DFT results

When a neutral interstitial O atom (Oᵢ) in ReNCl₄ (rhenium nitride tetrachloride) (space group I4) (24-atom supercell, elemental reference states) is calculated with DFT-PBEsol (remark: doubtful: it includes the strain energy of another functional's geometry), the defect formation energy is 0.2 eV. We ran DFT-PBE on a neutral In vacancy in rock-salt InN (space group Fm-3m) (32-atom cell, In-rich) and found that its defect formation energy is 3.6 eV. When a neutral Se interstitial (Seᵢ) in Sc₂O₂Se (space group I4/mmm) (25-atom supercell, elemental reference states) is calculated with DFT-PBE (remark: doubtful: it includes the strain energy of another functional's geometry), the defect formation energy is 1.1 eV. We ran PET-OMat-S+D3(BJ) (machine-learned potential) on a neutral Se vacancy (next to 3 Ga) in InGaSe2 (space group P-6m2) (32-atom cell, from the pure elements) and found that its defect formation energy is 3.0 eV. When a neutral vacancy on the Na sublattice (V_Na) (site 1 of 3) in Mn₂Na₁₄O₉ (space group P-3) (25-atom supercell, elemental reference states) is calculated with SCAN (remark: doubtful: it includes the strain energy of another functional's geometry), the defect formation energy is 0.8 eV. When neutral antisite Mo on the W sublattice (Mo_W) (site 2 of 2) in ordered W₀.₇₅Mo₀.₂₅S₂ (space group P-6m2) (36-atom supercell, elemental reference states) is calculated with rVV10, the defect formation energy is -0.2 eV. When a neutral vacancy on the Al sublattice (V_Al) (site 1 of 4) in Al₆ZnSiN₈ (space group Pm) (32-atom supercell, elemental reference states) is calculated with revPBE (remark: doubtful: it includes the strain energy of another functional's geometry), the defect formation energy is 8.6 eV. When a neutral vacancy on the S sublattice (V_S) (site 4 of 6) in WMoS₃Se (space group P3m1) (36-atom supercell, elemental reference states) is calculated with PET-OMat-S+D3(BJ) (machine-learned potential), the defect formation energy is 3.5 eV. We ran DFT-PBEsol on a neutral Te-on-Ag antisite in KAgTe (space group P4/nmm) (24-atom cell, from the pure elements) and found that its defect formation energy is 1.6 eV. We ran RPBE+D3 on neutral antisite As on the S sublattice (As_S) (site 2 of 3) in a sheet of ordered As₂S₁.₅Se₁.₅ (30-atom supercell, elemental reference states) (remark: doubtful: it includes the strain energy of another functional's geometry) and found that its defect formation energy is 1.2 eV. We ran DFT-PBEsol on a neutral Yb interstitial (Ybᵢ) in Yb (ytterbium) (space group Fm-3m) (27-atom supercell, elemental reference states) and found that its defect formation energy is 2.8 eV. We ran MACE-MPA-0 (machine-learned potential) on neutral antisite Pb on the Au sublattice (Pb_Au) in PbAu₂ (space group I4₁/amd) ((001) biaxial strain ε = -0.8%, 24-atom cell, Pb-rich limit) and found that its defect formation energy is 0.2 eV. We ran MACE-MPA-0 (machine-learned potential) on a neutral O interstitial in Nb5CN4 (space group I4/m) (30-atom cell, from the pure elements) and found that its defect formation energy is 1.0 eV. We ran optB88-vdW on neutral antisite S on the Te sublattice (S_Te) in NbLi₃S₂Te₂ (space group Cmm2) (32-atom supercell, elemental reference states) and found that its defect formation energy is -1.2 eV. We ran PBE+D3(BJ) on a neutral vacancy on the Se sublattice (V_Se) (next to 3 Zr) in ZrHfSe₂Te₂ (space group P3m1) (24-atom supercell, elemental reference states) and found that its defect formation energy is 3.7 eV. We ran DFT (LDA) on a neutral Sn vacancy in SnGe3Te4 (space group Cm) (32-atom cell, from the pure elements) (remark: doubtful: it includes the strain energy of another functional's geometry) and found that its defect formation energy is 0.9 eV. When neutral antisite Sn on the Si sublattice (Sn_Si) in ordered Sn₀.₂Si₀.₈C (space group I-4) (30-atom supercell, elemental reference states) is calculated with SevenNet-l3i5+D3(BJ) (machine-learned potential), the defect formation energy is 2.8 eV. When a neutral O vacancy (site 4 of 4) in GeSiO4 (space group P21) (24-atom cell, from the pure elements) is calculated with DFT (LDA), the defect formation energy is 4.2 eV. We ran DFT-PBE on neutral antisite Ta on the Y sublattice (Ta_Y) in M'-yttrium orthotantalate (24-atom supercell, elemental reference states) and found that its defect formation energy is 5.8 eV. When neutral antisite Se on the W sublattice (Se_W) (site 1 of 4) in ordered WS₀.₂₅Se₁.₇₅ (space group P3m1) (36-atom supercell, elemental reference states) is calculated with PBE+D3(BJ), the defect formation energy is 4.9 eV. When a neutral vacancy on the Zn sublattice (V_Zn) (site 1 of 2) in ordered Mg₀.₂Zn₀.₈O (space group Imm2) (30-atom supercell, elemental reference states) is calculated with PET-OMat-S (machine-learned potential), the defect formation energy is 5.5 eV. We ran DFT-PBE on a neutral N interstitial (Nᵢ) in ordered In₀.₂Al₀.₈N (space group R-3m) (40-atom supercell, elemental reference states) (remark: doubtful: it includes the strain energy of another functional's geometry) and found that its defect formation energy is 4.9 eV. We ran PET-OMat-S (machine-learned potential) on a neutral vacancy on the N sublattice (V_N) in WC-type tantalum(III) nitride (in the nitrogen-rich limit, using a cell of 36 atoms) and found that its defect formation energy is 3.9 eV. When neutral antisite C on the N sublattice (C_N) in Hf₂CN (space group P-3m1) (36-atom supercell, elemental reference states) is calculated with PET-MAD-S 1.6 (machine-learned potential), the defect formation energy is 2.2 eV.